Y6PtAu5 (space group Immm, orthorhombic)
functional: r2SCAN
permittivity at 633 nm (ε1): -3.2
permittivity at 633 nm (ε2): 5.0

SrMg2Ag2 (space group I4/mmm, tetragonal)
functional: r2SCAN
permittivity at 633 nm (ε1): -17
permittivity at 633 nm (ε2): 7.4

Ba4O3F (space group Pm-3m, cubic)
functional: r2SCAN
permittivity at 633 nm (ε1): 0.06
permittivity at 633 nm (ε2): 0.33

Ca2Ir2B (space group Immm, orthorhombic)
functional: r2SCAN
permittivity at 633 nm (ε1): 7.3
permittivity at 633 nm (ε2): 11